First-principles data

We ran vdW-DF2 on CdHfPd2 in Fm-3m and found that its D(E) averaged from about 0.4 eV below to about 0.4 eV above E_F is 0.623 states/eV per atom.
We ran r2SCAN on Na2K2PoTe in No. 99 (m/n superlattice, m = 1, n = 1) and found that its V/N is 36.2 Å^3/atom.